First-principles data

formula	symmetry	method	electronic density of states near the Fermi level (within about 0.4 eV) [states/eV per atom]
W2TiVO8	Imm2	HSE06	0.341